{"compound": "triclinic C4H24Cl2N8NiO8Se4", "space_group": "P-1, no. 2", "system": "using the C4H24Cl2N8NiO8S4 cell parameters", "method": "revPBE0", "computed electronic band gap [eV]": 4.87}
{"compound": "HfVAg", "space_group": "P4/nmm", "method": "DFT (PBEsol)", "B0 [GPa]": 145}